{"formula": "β-trisilicon tetranitride", "case": "point defect Zn_Si, charge 0, spin 1, about Cs symmetry, nucleus: N with 2 Si at 1.74 to 1.75 Å and 1 Zn at 1.95 Å, with the most spin", "xc": "HSE", "¹⁴N A-tensor eigenvalue of smallest magnitude [MHz]": -3.81, "intermediate-magnitude principal value of the ¹⁴N hyperfine tensor [MHz]": -4.68, "A(¹⁴N) principal value (largest in magnitude) [MHz]": 49.3, "core-polarization contribution to the ¹⁴N isotropic hyperfine coupling constant [MHz]": -18.0}
{"formula": "wurtzite AlN", "sg": "P63mc", "case": "C on N's site, charge +2, spin 1/2, about Cs symmetry, nucleus: N with 4 Al at 1.84 to 1.91 Å, 3.16 Å from the atom with the most spin, mean of 2 alike", "xc": "HSE", "remark": "this charge is never the stable one; the ground state is unsure", "¹⁴N A-tensor eigenvalue of smallest magnitude [MHz]": 3.46, "intermediate-magnitude principal value of the ¹⁴N hyperfine tensor [MHz]": 3.48, "A(¹⁴N) principal value (largest in magnitude) [MHz]": 10.4, "core-polarization contribution to the ¹⁴N isotropic hyperfine coupling constant [MHz]": -2.17}
{"formula": "disilicon dinitride oxide", "sg": "No. 36", "case": "V_Si–Hᵢ, charge -2, spin 1/2, about C1 symmetry, nucleus: N with 3 Si at 1.72 to 1.75 Å, 2.65 Å from the atom with the most spin", "xc": "HSE", "¹⁴N A-tensor eigenvalue of smallest magnitude [MHz]": 4.39, "intermediate-magnitude principal value of the ¹⁴N hyperfine tensor [MHz]": 4.49, "A(¹⁴N) principal value (largest in magnitude) [MHz]": 18.0, "core-polarization contribution to the ¹⁴N isotropic hyperfine coupling constant [MHz]": -4.30}
{"formula": "hexagonal gallium mononitride", "case": "point defect Pt_Ga, charge 0, spin 3/2, about C3v symmetry, nucleus: N with 3 Ga at 1.93 to 1.94 Å and 1 Pt at 2.10 Å, 2.1 Å from the atom with the most spin, mean of 4 alike", "xc": "HSE", "¹⁴N A-tensor eigenvalue of smallest magnitude [MHz]": 7.01, "intermediate-magnitude principal value of the ¹⁴N hyperfine tensor [MHz]": 7.33, "A(¹⁴N) principal value (largest in magnitude) [MHz]": 16.9, "core-polarization contribution to the ¹⁴N isotropic hyperfine coupling constant [MHz]": -4.70}
{"formula": "monoclinic HfO2", "sg": "P21/c", "case": "interstitial N next to interstitial N, charge -1, spin 1/2, about Ci symmetry, nucleus: N with 1 N at 1.16 Å and 3 Hf at 2.12 to 2.82 Å, part of the defect and with the most spin, mean of 2 alike", "xc": "HSE", "¹⁴N A-tensor eigenvalue of smallest magnitude [MHz]": -15.4, "intermediate-magnitude principal value of the ¹⁴N hyperfine tensor [MHz]": -15.7, "A(¹⁴N) principal value (largest in magnitude) [MHz]": 44.2, "core-polarization contribution to the ¹⁴N isotropic hyperfine coupling constant [MHz]": -18.9}